Q: What does r2SCAN ΔSCF on r2SCAN+rVV10 geometries give for a surface Ru atom (bonded to 9 Ru, and to F of the adsorbate; 1.2 Å below the adsorbate-free surface's top heavy atom; one of 3 alike) beside reacted CF (split into CO (with O from the slab, on Ru) and F (on Ru)) on Ru(0001), with a quarter layer of O in hcp hollows (2×2) (coverage 0.99 per nm²) (remark: its lab check passed, but had no case like this; other products may be lower)?
A: The core-level Ru 3d5/2 binding energy (from the Fermi level, calibrated to one measured line) is 279.86 eV, the core-level Ru 3d5/2 binding-energy shift (relative to the substrate's own line) is -0.14 eV, the initial-state part of the Ru 3d5/2 shift (relative to the substrate's own line) is -0.09 eV and the final-state (screening) part of the Ru 3d5/2 shift (relative to the substrate's own line) is -0.05 eV.